alpha-quartz O₂Si, (S_O–Hᵢ) defect complex, charge +1, C1 symmetry, local vibrational mode: the highest of 2, mainly a stretch of S-H | HSE06 at r2SCAN's lattice (remark: rough, as the stretch pulls hard on its neighbours) | harmonic vibrational wavenumber: 2478 cm⁻¹
otherwise H-terminated Si(111), band of the symmetric P-H stretch of PH2 bonded to Si (one mode per cell) at the reacting site after the step PH3(g) → PH2* + H* (at two neighbouring top atoms (bare Si and bare Si)), simulation cell of 1.2 nm² | r2SCAN+rVV10 (remark: the product may have lower forms) | ω_harm: 2363 cm⁻¹ | Morse-corrected vibrational frequency: 2273 cm⁻¹ | harmonic freq. (deuterated, H → D): 1694 cm⁻¹